crystal & system & theory & remark & proportion of H 1s character in the extra electron's orbital in the optimised anion structure [%] \\
\hline
gaseous HfH2Cl & name: chlorodihydridohafnium & ωB97M-V//ωB97X-D3(BJ) & spin-contaminated & 5 \\